Computed values

Q: What does r²SCAN give for monoclinic B₂Ca₂MgO₆ (C2/m)?
A: The distance to the next valence band is 0.09 eV.

Q: What does r²SCAN give for tetragonal AgAl₂CuSe₄ (I-42m)?
A: The distance to the next valence band is 0.00 eV.

Q: What does r²SCAN+rVV10 give for monoclinic Na₃PmSe₆Tb₂ (C2/m)?
A: The distance to the next valence band is 0.00 eV.

Q: What does r²SCAN give for monoclinic Bi₃O₇P (C2/m)?
A: The distance to the next valence band is 0.13 eV.

Task: estimate the r²SCAN+rVV10 result for trigonal I₆RbScSn (P312).
Answer: distance to the next valence band 0.66 eV

Task: estimate the r²SCAN+rVV10 result for monoclinic AgCl₆KZn₂ (C2/c).
Answer: distance to the next valence band 0.00 eV

Q: What does r²SCAN+rVV10 give for orthorhombic GaRhSe₃ (Pnma)?
A: The distance to the next valence band is 0.00 eV.

Task: estimate the r²SCAN+rVV10 result for tetragonal Br₂Cs₂I₂Mg (I4/mmm).
Answer: distance to the next valence band 0.22 eV